Simulation summary

Compound, Method, Remark, Thermochemical reaction threshold ΔE(0 K) [eV]
dissociation of an isolated IrOBr4 molecule into IrBr4 and O⁻ upon capture of a free electron, PBE0-D3(BJ)//ωB97X-D3(BJ), not checked against measurements; a ground state's spin is unsure, 1.65